DFT results

La₄Ac in R3̄m
functional: isotropic Eliashberg theory in PBEsol
superconducting critical temperature Tc from the isotropic Eliashberg equations: 6.7 K

Li₂HgIn in Fm3̄m
functional: isotropic Eliashberg theory in PBEsol
superconducting critical temperature Tc from the isotropic Eliashberg equations: 1.5 K